PBEsol predicts that TiZr4In (space group P2/m) has a K0 of 103 GPa.
r2SCAN predicts that the (010) surface of TaCo6Al5 (space group Cmmm) (6.1 Å film) has a calculated VBM–CBM gap of 0.00 eV.
LDA predicts that a cubic AlNbNiRu(110) slab (space group F-43m, cubic) (6.4 Å film) (remark: doubtful: it includes the strain energy of another functional's geometry) has a surface formation energy of 2.20 J/m^2.
HSEsol predicts that tetragonal ordered Mg0.2Hg0.4Zn0.4Te (space group I-4m2, tetragonal) has a calculated direct band gap of 1.046 eV.